According to PBEsol ΔSCF on r2SCAN+rVV10 geometries, a surface Mo atom (bonded to 10 Mo, and to 2 C and O of the adsorbate; 0.2 Å above the adsorbate-free surface's top heavy atom) beside the adsorbed product of the step CCTBA → CO* + C11H10Co2O5* (CCTBA dissociates at its Co-C bond) on pristine molybdenum (110) substrate (adsorbed at a surface density of 0.89 × 10¹⁴ per cm²) (remark: its lab check passed, but had no case like this; the product may have lower forms) has a Mo 3d5/2 BE (vs. E_F, one-point calibration to experiment) of 227.90 eV and a binding energy offset of the molybdenum 3d5/2 photoemission peak from the substrate's own peak of 0.01 eV.